{"formula": "thermal ALD of Ir on Ir(100) from Ir(CH2CHCHCH2)Cp, then CH3OH", "case": "doses: 10 Pa for 2 s then 100 Pa for 10 s, with 5 s purges", "xc": "a mean-field microkinetic model on r2SCAN+rVV10//rev-vdW-DF2 (worse than guessing on published processes)", "remark": "this model missed its lab check; the model has no sink for the precursor's carbon, so any that stays limits growth; no growth of Ir, with solid C favoured; that may be false, as this functional puts deposition too far uphill", "net growth per cycle of iridium at a deposition temperature of 100 °C [atoms/nm²]": 0.00, "net growth per cycle of iridium at a deposition temperature of 200 °C [atoms/nm²]": 0.00, "net growth per cycle of iridium at a deposition temperature of 300 °C [atoms/nm²]": 0.00, "net growth per cycle of iridium at a deposition temperature of 400 °C [atoms/nm²]": 0.00}